First-principles data

Calculations on Hf5Sn2Sb2 (Cmcm) with r²SCAN+rVV10 yield a density of 11.87 g/cm³, a cohesive energy of 5.64 eV/atom and a states at Fermi level of 0.305 per eV per atom.